Simulation summary

We ran rev-vdW-DF2 on substitutional CH₂ on the S site in a freestanding 2H-MoS₂ monolayer and found that its lowest-energy charge state for a mid-gap Fermi level is 0.00 e.
We ran dielectric-dependent range-separated hybrid r²SCAN on Nb on W's site in free-standing monolayer WSe2 (2H) under 2% biaxial compression and found that its lowest-energy charge state for a mid-gap Fermi level is -1 e, its highest stable charge state is 0.00 e and its lower end of the range of stable charges is -1 e.
We ran r²SCAN+rVV10 on interstitial C inside the layer in free-standing monolayer 2H-MoSe2 and found that its lowest-energy charge state for a mid-gap Fermi level is 0.00 e.
We ran rev-vdW-DF2 on a single Te atom adsorbed on a suspended 2H-WS₂ monolayer and found that its lowest-energy charge state for a mid-gap Fermi level is 0.00 e.
We ran dielectric-dependent range-separated hybrid r²SCAN on Cu on B's site in free-standing monolayer h-BN and found that its lowest-energy charge state for a mid-gap Fermi level is 0.00 e, its highest stable charge state is 0.00 e and its lower end of the range of stable charges is -1 e.
When a single In atom adsorbed on a suspended 2H-MoTe₂ monolayer is calculated with dielectric-dependent range-separated hybrid r²SCAN (remark: a charge is only barely stable), the lowest-energy charge state for a mid-gap Fermi level is 1 e, the highest stable charge state is 1 e and the lower end of the range of stable charges is -1 e.
When Ru on Hf's site in free-standing monolayer 1T-HfS2 is calculated with rev-vdW-DF2, the lowest-energy charge state for a mid-gap Fermi level is -1 e.